Calculated properties

- Bi2Br2ClI3, sheet: LAK (remark: doubtful: it includes the strain energy of another functional's geometry) enthalpy of mixing from the two-dimensional end members Bi$_{2}$Br$_{3}$I$_{3}$ and Bi$_{2}$Cl$_{3}$I$_{3}$ of the same structure type -0.092 meV per atom